crystal	system	method	remark	distance from the W solute to the nearest Co atom [Å]	distance from the W solute to the nearest Si atom [Å]	Bader charge of solute W [e]	W solute Voronoi volume [Å^3]
W substituting for Si at the coincidence interface of Si-terminated CoSi2(111) with Ru(0001)	most stable site, one solute atom per 0.86 nm², matched at 7:13 surface cells, rotated by 5.2°, Ru strained by 2% and 2%	DFT (r2SCAN)	an idealized interface, with no sites tried inside the Ru	2.32	2.65	0.86	14.1